First-principles data

At the HSE06 level, a sheet of HfTe2 (hafnium telluride) (remark: doubtful: this k-mesh is coarse for a metal) shows a work function of 4.66 eV.
According to r2SCAN, a sheet of Hf2Te2P (on the lattice of Ti2Te2P) has a work function of 4.81 eV.